Computed values

We ran scalar-relativistic r2SCAN on a two-atom system of uncharged P and W in free space (lowest electronic state found, unrestricted calculation) and found that its Nα − Nβ at R = 1.2 Å is 1, its Nα − Nβ at R = 1.4 Å is 3, its Nα − Nβ at R = 1.5 Å is 3, its Nα − Nβ at R = 1.6 Å is 3, its Nα − Nβ at R = 1.8 Å is 3 and its Nα − Nβ at R = 2 Å is 3.
When a two-atom system of uncharged Be and Ni in free space (lowest electronic state found, unrestricted calculation) is calculated with scalar-relativistic r2SCAN, the Nα − Nβ at R = 0.8 Å is 0.00, the Nα − Nβ at R = 0.9 Å is 0.00, the Nα − Nβ at R = 1 Å is 0.00, the Nα − Nβ at R = 1.1 Å is 0.00, the Nα − Nβ at R = 1.2 Å is 0.00 and the Nα − Nβ at R = 1.3 Å is 0.00.
When a two-atom system of uncharged Ti and Tl in free space (lowest electronic state found, unrestricted calculation) is calculated with scalar-relativistic Hartree-Fock (remark: unlike r2SCAN's), the Nα − Nβ at R = 0.4 Å is 3, the Nα − Nβ at R = 0.6 Å is 3, the Nα − Nβ at R = 1 Å is 5, the Nα − Nβ at R = 1.1 Å is 5 and the Nα − Nβ at R = 1.8 Å is 5.
We ran scalar-relativistic r2SCAN on an isolated pair of neutral Ne and S atoms (lowest electronic state found, spin-unrestricted) and found that its Nα − Nβ at R = 0.35 Å is 2, its Nα − Nβ at R = 0.4 Å is 2, its Nα − Nβ at R = 0.45 Å is 2, its Nα − Nβ at R = 0.6 Å is 0.00, its Nα − Nβ at R = 0.7 Å is 0.00 and its Nα − Nβ at R = 0.8 Å is 0.00.
When a two-atom system of uncharged Be and Nb in free space (lowest electronic state found, unrestricted calculation) is calculated with scalar-relativistic r2SCAN, the Nα − Nβ at R = 0.8 Å is 1, the Nα − Nβ at R = 0.9 Å is 1, the Nα − Nβ at R = 1 Å is 1, the Nα − Nβ at R = 1.1 Å is 1, the Nα − Nβ at R = 1.2 Å is 1 and the Nα − Nβ at R = 1.3 Å is 1.
When a two-atom system of uncharged O and Mg in free space (lowest electronic state found, unrestricted calculation) is calculated with scalar-relativistic MP2 (remark: unlike r2SCAN's), the Nα − Nβ at R = 0.125 Å is 2.
We ran scalar-relativistic r2SCAN on an isolated pair of neutral Cs and Hg atoms (lowest electronic state found, spin-unrestricted) and found that its Nα − Nβ at R = 2.6 Å is 1, its Nα − Nβ at R = 2.8 Å is 1, its Nα − Nβ at R = 3 Å is 1, its Nα − Nβ at R = 3.25 Å is 1, its Nα − Nβ at R = 3.5 Å is 1 and its Nα − Nβ at R = 3.75 Å is 1.
We ran scalar-relativistic r2SCAN on an isolated pair of neutral Fe and Cd atoms (lowest electronic state found, spin-unrestricted) (remark: spin-contaminated, so the true ground state's may differ) and found that its Nα − Nβ at R = 0.5 Å is 0.00, its Nα − Nβ at R = 1.3 Å is 2 and its Nα − Nβ at R = 1.4 Å is 2.
When a two-atom system of uncharged Ag and La in free space (lowest electronic state found, unrestricted calculation) is calculated with scalar-relativistic r2SCAN, the Nα − Nβ at R = 0.35 Å is 2, the Nα − Nβ at R = 0.4 Å is 2, the Nα − Nβ at R = 0.45 Å is 2, the Nα − Nβ at R = 0.5 Å is 2, the Nα − Nβ at R = 0.7 Å is 0.00 and the Nα − Nβ at R = 0.8 Å is 4.
When an isolated pair of neutral Te and Cs atoms (lowest electronic state found, spin-unrestricted) is calculated with scalar-relativistic PBE0 (remark: unlike r2SCAN's), the Nα − Nβ at R = 0.6 Å is 3.
When a two-atom system of uncharged N and Fe in free space (lowest electronic state found, unrestricted calculation) is calculated with scalar-relativistic r2SCAN, the Nα − Nβ at R = 0.125 Å is 3, the Nα − Nβ at R = 0.15 Å is 3, the Nα − Nβ at R = 0.2 Å is 1, the Nα − Nβ at R = 0.25 Å is 1, the Nα − Nβ at R = 0.3 Å is 1 and the Nα − Nβ at R = 0.35 Å is 3.
We ran scalar-relativistic MP2 on an isolated pair of neutral Sc and Mo atoms (lowest electronic state found, spin-unrestricted) (remark: unlike r2SCAN's) and found that its Nα − Nβ at R = 0.4 Å is 3.
We ran scalar-relativistic r2SCAN on an isolated pair of neutral Mn and Hg atoms (lowest electronic state found, spin-unrestricted) (remark: spin-contaminated, so the true ground state's may differ) and found that its Nα − Nβ at R = 1.6 Å is 5, its Nα − Nβ at R = 1.8 Å is 5 and its Nα − Nβ at R = 2 Å is 5.
When a two-atom system of uncharged B and Ge in free space (lowest electronic state found, unrestricted calculation) is calculated with scalar-relativistic LDA (remark: unlike r2SCAN's), the Nα − Nβ at R = 1.6 Å is 1.
We ran scalar-relativistic r2SCAN on a two-atom system of uncharged Ne and Nb in free space (lowest electronic state found, unrestricted calculation) and found that its Nα − Nβ at R = 0.5 Å is 1, its Nα − Nβ at R = 0.6 Å is 1, its Nα − Nβ at R = 0.7 Å is 1, its Nα − Nβ at R = 0.8 Å is 1, its Nα − Nβ at R = 0.9 Å is 1 and its Nα − Nβ at R = 1 Å is 1.
When a two-atom system of uncharged Ga and Pd in free space (lowest electronic state found, unrestricted calculation) is calculated with scalar-relativistic r2SCAN, the Nα − Nβ at R = 0.3 Å is 1, the Nα − Nβ at R = 0.35 Å is 1, the Nα − Nβ at R = 0.4 Å is 1, the Nα − Nβ at R = 0.45 Å is 1, the Nα − Nβ at R = 0.5 Å is 3 and the Nα − Nβ at R = 0.6 Å is 1.
We ran scalar-relativistic r2SCAN on an isolated neutral Te–Te atom pair (lowest electronic state found, unrestricted calculation) and found that its Nα − Nβ at R = 2.4 Å is 2.
When a two-atom system of uncharged I and Re in free space (lowest electronic state found, unrestricted calculation) is calculated with scalar-relativistic r2SCAN, the Nα − Nβ at R = 0.4 Å is 0.00, the Nα − Nβ at R = 0.5 Å is 2, the Nα − Nβ at R = 0.7 Å is 2, the Nα − Nβ at R = 0.8 Å is 2, the Nα − Nβ at R = 0.9 Å is 2 and the Nα − Nβ at R = 1 Å is 2.
When a two-atom system of uncharged Rb and Re in free space (lowest electronic state found, unrestricted calculation) is calculated with scalar-relativistic Hartree-Fock (remark: unlike r2SCAN's), the Nα − Nβ at R = 1.6 Å is 2, the Nα − Nβ at R = 1.8 Å is 4, the Nα − Nβ at R = 2 Å is 4, the Nα − Nβ at R = 2.6 Å is 6, the Nα − Nβ at R = 2.8 Å is 6 and the Nα − Nβ at R = 3 Å is 6.
When a two-atom system of uncharged Sn and La in free space (lowest electronic state found, unrestricted calculation) is calculated with scalar-relativistic r2SCAN, the Nα − Nβ at R = 1 Å is 1, the Nα − Nβ at R = 1.1 Å is 1, the Nα − Nβ at R = 1.2 Å is 1, the Nα − Nβ at R = 1.3 Å is 1, the Nα − Nβ at R = 1.4 Å is 1 and the Nα − Nβ at R = 1.5 Å is 1.
When a two-atom system of uncharged Zn and W in free space (lowest electronic state found, unrestricted calculation) is calculated with scalar-relativistic PBE0 (remark: unlike r2SCAN's), the Nα − Nβ at R = 1.3 Å is 2.
We ran scalar-relativistic r2SCAN on a two-atom system of uncharged Kr and Rh in free space (lowest electronic state found, unrestricted calculation) and found that its Nα − Nβ at R = 0.3 Å is 1, its Nα − Nβ at R = 0.4 Å is 1, its Nα − Nβ at R = 0.45 Å is 1, its Nα − Nβ at R = 0.5 Å is 1, its Nα − Nβ at R = 0.6 Å is 1 and its Nα − Nβ at R = 0.7 Å is 1.
When a two-atom system of uncharged As and Ta in free space (lowest electronic state found, unrestricted calculation) is calculated with scalar-relativistic r2SCAN, the Nα − Nβ at R = 0.8 Å is 0.00, the Nα − Nβ at R = 0.9 Å is 0.00, the Nα − Nβ at R = 1 Å is 2, the Nα − Nβ at R = 1.1 Å is 2, the Nα − Nβ at R = 1.3 Å is 4 and the Nα − Nβ at R = 1.4 Å is 4.
When a two-atom system of uncharged F and Zr in free space (lowest electronic state found, unrestricted calculation) is calculated with scalar-relativistic MP2 (remark: unlike r2SCAN's), the Nα − Nβ at R = 1.1 Å is 1, the Nα − Nβ at R = 1.2 Å is 1, the Nα − Nβ at R = 1.5 Å is 1 and the Nα − Nβ at R = 1.6 Å is 1.